r2SCAN+rVV10 with HSE06 band edges predicts that a NbIr(101) [P4/mmm]/Ca₄Bi₂O(001) [I4/mmm] stack (remark: this method failed a lab check: a barrier's change between two metals on one substrate) has an n-type Schottky barrier height of 0.78 eV and a p-type Schottky barrier height of 0.15 eV.

r2SCAN+rVV10 gives Fe₃C(010) [Pnma]/La₂Si₂O₇(001) [P2₁/c] a minimum interfacial distance of 1.91 Å and an interface dipole Δ of 0.99 eV.

r2SCAN+rVV10 gives HfO₂(001) [Pbca]/Ba₂OTe(001) [P4/nmm] an ideal work of separation of 0.59 J m-2, a minimum interfacial distance of 2.76 Å and an interface dipole Δ of 0.83 eV.

r2SCAN+rVV10 gives WC(112̄0) [P6̄m2]/Mo₂C(010) [Pbcn] an ideal work of separation of 5.51 J m-2, a minimum interfacial distance of 2.02 Å and a Φ(WC) − Φ(Mo₂C) of 0.44 eV.

r2SCAN+rVV10 gives Pm-3m YAg(110) on P212121 BaSiO3(001) a minimum interfacial distance of 2.17 Å and an interface dipole Δ of 2.09 eV.

r2SCAN+rVV10 gives HfGe₂(010) [Cmcm]/MoS₂(0001) [R3m] a minimum interfacial distance of 2.40 Å and an interface dipole Δ of -0.92 eV.

r2SCAN meta-GGA predicts that Re3Pd on amorphous HfO2 (remark: a learned potential made the glass; this method failed a lab check: effective work function on HfO₂) has an effective work function of 4.329 eV.

r2SCAN with HSE06 band edges gives c-BN(110) covered by Ti₂Ga₃ (remark: this method failed its lab check) an n-type Schottky barrier height of 2.65 eV and a p-type Schottky barrier height of 3.13 eV.

a dielectric-dependent hybrid with spin–orbit coupling gives LaGaxSc1−xO3 (x = 0.5)/BiAlxSc1−xO3 (x = 0.25) grown on SrTiO3(001) (remark: this method failed a lab check: barrier for electrons) a CBO (BiAl₀.₂₅Sc₀.₇₅O₃ relative to LaGa₀.₅Sc₀.₅O₃) of -2.197 eV.

r2SCAN meta-GGA predicts that AlSb(110) covered by YGa₂ has an interfacial energy of 0.44 J m-2.

r2SCAN+rVV10 gives Imma Ca3GeO(110) on Cmc21 Ag2GeS3(010) an ideal work of separation of 1.97 J m-2, a minimum interfacial distance of 1.85 Å and an interface dipole Δ of -1.80 eV.

r2SCAN+rVV10 predicts that NbN(100) [Fm3̄m]/Si₃Ge(112) [P4̄m2] [diamond structure (110)] (remark: this method failed a lab check: work of separation) has an ideal work of separation of 1.90 J m-2.

r2SCAN+rVV10 predicts that Pd(100) [Fm3̄m]/PbS(100) [Fm3̄m] (remark: this method failed a lab check: work of separation) has an ideal work of separation of 2.01 J m-2.

r2SCAN+rVV10 gives ScNi₂(100) [Fd3̄m]/Ca₄P₂O(001) [I4/mmm] a minimum interfacial distance of 2.18 Å and an interface dipole Δ of 1.32 eV.

r2SCAN+rVV10 with HSE06 band edges gives AlAs(110) [F4̄3m] on top of Cu₂SnS₃(010) [Cc] a VBO (AlAs relative to Cu₂SnS₃) of -0.37 eV and a CBO (AlAs relative to Cu₂SnS₃) of 1.01 eV.

r2SCAN+rVV10 gives monolayer PtS₂ stacked on monolayer MoS₂ a binding energy E_b of 16.15 meV/Å², an interlayer separation of 3.395 Å and an interface dipole Δ of 0.012 eV.

r2SCAN+rVV10 with HSE06 band edges gives a CuMnAs(001) [P4/nmm]/Si₃Ge(110) [P4̄m2] [diamond structure (100)] stack (remark: this method failed a lab check: a barrier's change between two metals on one substrate) an n-type Schottky barrier height of 0.62 eV and a p-type Schottky barrier height of 0.21 eV.

r2SCAN+rVV10 gives R3m NiS(02-21) on Pa-3 PtAs2(110) a minimum interfacial distance of 2.26 Å and an interface dipole Δ of 0.58 eV.

dielectric-dependent PBE0 predicts that a film of amorphous SiₓTi₁₋ₓO₂ (x = 0.8) on GaN (remark: a learned potential made the glass) has a calculated insulator bandgap E_g of 7.757 eV.

r2SCAN+rVV10 with HSE06 band edges gives the interface between Cu(001) and LaOBr(001) an n-type Schottky barrier height of 1.25 eV.

r2SCAN+rVV10 with HSE06 band edges predicts that Sb₂Se₃(100) [Pnma] on top of Si₃Ge(110) [P4̄m2] [diamond structure (100)] has a VBO (Sb₂Se₃ relative to Si₃Ge) of -0.39 eV and a CBO (Sb₂Se₃ relative to Si₃Ge) of 0.13 eV.

r2SCAN meta-GGA gives a film of amorphous Ta₀.₈Ti₀.₂O₂.₀₆N₀.₂₃ on 4H-SiC (remark: a learned potential made the glass) a gate dielectric density of 6.277 g/cc and an insulator ε_∞ of 4.259.

r2SCAN+rVV10 gives Na(110) on Re-ended ReB2(0001) (rhenium diboride structure) an ideal work of separation of 1.34 J m-2, a work of adhesion (lesser of the work of separation and twice the metal surface energy) of 0.53 J m-2, a contact angle of 0 degrees and an interface spacing of 2.79 Å.

r2SCAN with HSE06 band edges gives crystalline Hf3Ta on amorphous HfO2 with 4.5 O/nm² between them (remark: a learned potential made the glass; doubtful) a p-type Schottky barrier height of 4.313 eV.